Calculated properties

Compound, Symmetry, Case, Functional, Result, measured
Li3Si, Fm-3m, -, r2SCAN meta-GGA, density 1.39 g/cm3; cohesive energy 2.57 eV/atom; electronic density of states at the Fermi level N(EF) 0.327 per eV per atom, -
BiBO3, Cc, -, r2SCAN+rVV10, density 7.04 g/cm3; decomposition energy ΔEd (compound minus competing phases) 17 meV per atom; cohesive energy 5.51 eV/atom, -
KClO4, P41212, no spin, r2SCAN meta-GGA, density 2.61 g/cm3; cohesive energy 2.98 eV/atom, "KClO4 (orthorhombic, Pnma): density 2.524 g/cm³ (284 K, listed as specific gravity)"
Cs4Au2O, I4/mmm, -, r2SCAN+rVV10, density 5.45 g/cm3; decomposition energy ΔEd (compound minus competing phases) 77 meV per atom; cohesive energy 2.58 eV/atom, -
TlZnVO4, P63, -, r2SCAN meta-GGA, density 5.36 g/cm3; decomposition energy ΔEd (compound minus competing phases) -13 meV per atom; cohesive energy 4.80 eV/atom, -
Fe3Al3Cr2O12, R-3, -, r2SCAN+U, density 4.79 g/cm3; decomposition energy ΔEd (compound minus competing phases) 29 meV per atom, -
YNpN2, P4/nmm, -, r2SCAN meta-GGA, density 9.85 g/cm3; decomposition energy ΔEd (compound minus competing phases) 2 meV per atom; cohesive energy 6.27 eV/atom; electronic density of states at the Fermi level N(EF) 0.42 per eV per atom, -
AlOSCl5, P21/m, -, r2SCAN+D4, density 1.78 g/cm3; decomposition energy ΔEd (compound minus competing phases) 57 meV per atom, -
ThP7, P212121, -, r2SCAN meta-GGA, density 4.90 g/cm3; cohesive energy 4.16 eV/atom; electronic density of states at the Fermi level N(EF) 0.11 per eV per atom, -
Na3ZnMnO5, P21, -, r2SCAN meta-GGA, density 3.23 g/cm3; decomposition energy ΔEd (compound minus competing phases) 52 meV per atom; cohesive energy 3.97 eV/atom, -
Mg2Co, I4/mcm, -, DFT (PBE), density 3.44 g/cm3; decomposition energy ΔEd (compound minus competing phases) 63 meV per atom; cohesive energy 2.62 eV/atom; electronic density of states at the Fermi level N(EF) 0.52 per eV per atom, -
UFe2P2, I4/mmm, -, r2SCAN meta-GGA, density 9.60 g/cm3; decomposition energy ΔEd (compound minus competing phases) -10 meV per atom; cohesive energy 5.06 eV/atom; electronic density of states at the Fermi level N(EF) 0.72 per eV per atom, -